{"compound": "amorphous Ga₂O₃", "system": "Ga atom (bonded to 4 O; to 5 O without the defect; 2.21 Å from the defect) at an O vacancy holding one H (charge -1; as H on metal; the missing O was bonded to 3 Ga; nearest metals Ga at 1.9 Å, Ga at 2.0 Å, Ga at 2.2 Å, Ga at 3.0 Å and Ga at 3.2 Å)", "method": "r2SCAN", "remark": "such values missed their lab check; a learned potential made the glass; metals trap two of the electrons", "C_Q(⁷¹Ga) [MHz]": 24.2, "asymmetry parameter η of the electric field gradient tensor": 0.68}
{"compound": "otherwise bare NiSi(010) slab (Pnma, with b the smallest lattice parameter) carrying 10.6 S adatoms per nm²", "system": "reaction H2S(g) → S(surface) + H2(g), 1.13 nm² slab cell", "method": "RPBE//r²SCAN+rVV10", "remark": "not checked against measurements; a rebuilt layer, which a real surface needn't reach; the starting surface has a lower form", "ΔEr averaged over coverage from 0 to this value [eV]": -0.68}
{"compound": "fluorite CaF₂", "system": "Pb_Ca defect, Δμi = 0 for all elements, relative to the elemental phases", "method": "r²SCAN with HSE06 band edges", "remark": "not checked against measurements", "defect formation energy with EF halfway between the VBM and CBM [eV]": 5.35, "equilibrium charge state for a mid-gap Fermi level [e]": 0.00}
{"compound": "S vacancy near the interface of amorphous SiO₂ on monolayer MoS₂", "system": "1.5 Å into the monolayer MoS2 from interface 1, at a site bonded to 3 Mo, Fermi level at the VBM of monolayer MoS2, against orthorhombic S8", "method": "HISS", "remark": "one site in one model; a broken-symmetry spin state; not checked against measurements", "ΔEf, charge state -1 [eV]": 4.34}
{"compound": "scission of CHOH* into CH* and OH* on Al-terminated ZrAl₃ (110) in the D0₂₃ (ZrAl3-type) structure", "method": "rev-vdW-DF2", "remark": "not checked against measurements", "energy change of the surface reaction, each species adsorbed on its own [eV]": -2.23}
{"compound": "P42/nmc-phase HfO₂ whose cation sites are 6.25% Er and whose O sites are 1.56% vacant, the vacancies compensating the dopant", "system": "lattice-matched to the polar phase's (111) plane under 0% biaxial strain, own minimum-energy orientation, cation disorder from a single Hf₃₀Er₂O₆₃ SQS", "method": "r²SCAN+rVV10", "remark": "this method missed its lab check; the tetragonal cell is distorted, and is tetragonal only on average", "film energy relative to the polar orthorhombic phase (Pca2_1) film [meV per formula unit]": 39.9}
{"compound": "amorphous Ga-Zn oxide (Ga:Zn = 5:1)", "system": "Ga atom (bonded to 4 O; 3.08 Å from the defect) at an O vacancy (charge 0; the missing O was bonded to 3 Ga; nearest metals Ga at 1.2 Å, Ga at 1.7 Å, Ga at 2.6 Å, Ga at 3.1 Å and Ga at 3.1 Å)", "method": "r2SCAN", "remark": "such values missed their lab check; a learned potential made the glass; includes a lasting rearrangement of the glass", "C_Q(⁷¹Ga) [MHz]": -12.9, "asymmetry parameter η of the electric field gradient tensor": 0.60}
{"compound": "Si3Ge (P-4m2) with Zn on 6.25% of the Ge sites (7.5×10²⁰ cm⁻³)", "system": "ordered alloy, periodic array of neutral dopants, at the undoped r2SCAN lattice, no spin-orbit coupling", "method": "LAK on r²SCAN geometries", "remark": "the same calculation in HSE06 missed its lab check", "optical mass m_opt of the pristine host in the rigid-band approximation (RBA) at equivalent hole doping [m₀]": 0.389, "ħω_p (unscreened, undoped host in the RBA, equal hole density) [eV]": 2.31}
{"compound": "theta-Al2O3", "space_group": "C2/m", "system": "Si on Al's site, charge 0, spin 1/2, on the Al site with 4 O at a mean 1.77 Å, about C1 symmetry", "method": "r²SCAN on HSE06 geometries", "remark": "this charge is never the stable one", "net unpaired spin on all aluminum atoms combined [electrons]": 0.22, "net unpaired spin on all oxygen atoms combined [electrons]": 0.41, "net unpaired spin on all silicon atoms combined [electrons]": 0.37}
{"compound": "the gas-phase ligand exchange Ti(CH3)Cl3 + SiH2Cl2 → TiHCl3 + SiHCl2CH3", "method": "transition-state theory with Eckart tunneling on r²SCAN-D4//ωB97X-D3(BJ)", "remark": "not checked against measurements", "log10 of the high-pressure-limit rate constant (cm³ molecule⁻¹ s⁻¹) at 100 °C": -29.6, "log10 of the high-pressure-limit rate constant (cm³ molecule⁻¹ s⁻¹) at 200 °C": -26.7, "log10 of the high-pressure-limit rate constant (cm³ molecule⁻¹ s⁻¹) at 300 °C": -24.8, "log10 of the high-pressure-limit rate constant (cm³ molecule⁻¹ s⁻¹) at 400 °C": -23.5}
{"compound": "wurtzite AlN with 4.17% Li and 4.17% P on the cation sublattice", "system": "fully relaxed, one Al₄₄Li₂P₂N₄₈ SQS, uniform switching through the layered hexagonal (P6_3/mmc) structure", "method": "r²SCAN+rVV10", "remark": "not checked against measurements", "ferroelectric switching barrier [meV per formula unit]": 224.7, "energy of the switched state referenced to the as-built state, dopants staying on the same sites [meV per formula unit]": 3.8, "half the switched polarization along c [μC/cm²]": 135.9}
{"compound": "SF₆ on unpassivated, bare Cu(100)", "system": "coverage 0.99 per nm², reacted: split into SF3 (unbound) and 3 × F (on Cu), 3 S-F bonds opened", "method": "vdW-DF2", "remark": "the same calculation in r2SCAN+rVV10 missed its lab check; other products may be lower", "adsorption energy with surface reaction, referenced to the gas-phase molecule (exothermic negative) [eV]": -3.66}
{"compound": "amorphous InGaZnO_x (In/Ga/Zn molar ratio 3/1/1)", "system": "O atom (bonded to 2 In and 1 Ga; 3.30 Å from the defect) at an O vacancy (charge +2; the missing O was bonded to 3 In and 1 Zn; nearest metals In at 2.2 Å, In at 2.4 Å, Zn at 2.7 Å, In at 2.7 Å and Zn at 2.9 Å)", "method": "LAK on r²SCAN geometries", "remark": "such values missed their lab check; a learned potential made the glass", "C_Q(¹⁷O) [MHz]": 5.15}
{"compound": "HNMe2 adsorbed on GaAs(110), with one OH on each top Ga and one H on each top As", "system": "0.74 intact molecules per nm²", "method": "rev-vdW-DF2//r²SCAN+rVV10", "remark": "not checked against measurements; the surface is metastable, as it has a lower form; at best metastable, as a reacted form is lower in r2SCAN+rVV10; a bond of the surface opens", "Ead (negative values indicate attraction to the surface) [eV]": -0.96}
{"compound": "the reaction Ru(C6H6)(chd)* → Ru(chd)* + C6H6* on Ru(10-15) precovered with 11.8 H per nm²", "system": "1.69 nm² cell, chd: 1,3-cyclohexadiene", "method": "rev-vdW-DF2", "remark": "this method missed its lab check on clean surfaces' barriers; an adsorbate's ring lies on the surface, and has nearly left its metal", "transition-state energy relative to the adsorbed reactant [eV]": 0.41}
{"compound": "amorphous In-Ga oxide (In:Ga = 1:2)", "system": "O atom (bonded to 1 In and 2 Ga at 1.81 to 2.11 Å), defect-free, quenched sample 6", "method": "r²SCAN with semicore states", "remark": "such values missed their lab check; a learned potential made the glass", "C_Q(¹⁷O) [MHz]": 5.58}